compound, system, theory, remark, shortest interatomic distance from Sc [Å]
an extra Sc atom in amorphous Si2N2O, "charge +1, mean over cells' lowest sites", r²SCAN, this method missed its lab check; a learned potential made the glass; the guest binds to a flaw of the glass in some cells, 1.95